Computed values

r2SCAN gives rhombohedral Na₁₂P₄SbSe₁₅ (space group R3m, rhombohedral) a length of lattice vector a of 10.24 Å and a c of 26.21 Å.